At the RPBE on r²SCAN geometries level, the recoil ejection of S from the surface of (110) surface of copper, initially bare, with 11.2 sulfur atoms added per square nanometer (S recoil perpendicular to and away from the surface, outermost site, 4 S–Cu surface bonds, cell area 0.72 nm², 0 K) (remark: the same calculation in r2SCAN missed its lab check on differences between elements' cohesive energies) shows an unrelaxed binding energy of S (cost of removal as a neutral atom, all atoms fixed) of 4.61 eV.
At the r²SCAN+rVV10 on r²SCAN geometries level, the recoil ejection of Cl from the surface of amorphous HfO$_{2}$ with 2 Cl substituted for each O at 0.8 per nm², from the bare surface (Cl recoil perpendicular to and away from the surface, site 0.44 Å below the outermost atom, 2 Cl–Hf surface bonds, cell area 1.19 nm², 0 K) (remark: not checked against measurements; a learned potential made the glass) shows an unrelaxed binding energy of Cl (cost of removal as a neutral atom, all atoms fixed) of 5.90 eV.
According to r2SCAN, the recoil ejection of N from the surface of TiN(111), with a full layer of O in the places of the next N (N recoil perpendicular to and away from the surface, site 2.18 Å below the outermost atom, 6 N–Ti surface bonds, cell area 0.93 nm², 0 K) (remark: not checked against measurements) has an unrelaxed binding energy of N (cost of removal as a neutral atom, all atoms fixed) of 8.16 eV.
At the r2SCAN level, the recoil ejection of SiBr from the surface of silicon (100) (clean p(2×2) asymmetric-dimer starting surface, HBr uptake 0.8 nm⁻²) (recoil group: whole SiBr, direction: outward normal, Si-Si bonds to surface: 3, depth of group's Si below highest atom: 2.09 Å, cell: 1.18 nm², temperature: 0 K) (remark: this method missed its lab check on differences between elements' cohesive energies) shows an energy to remove a neutral SiBr fragment to infinity without any relaxation of 6.35 eV.